First-principles data

| Formula | Space group | Case | Functional | Volume per atom [Å^3/atom] |
|---|---|---|---|---|
| BaPtBi | #187 | pressure: 2 GPa | DFT-PBEsol | 29 |
| WRe₃S₂Se₆ | #156 | - | rVV10 | 20 |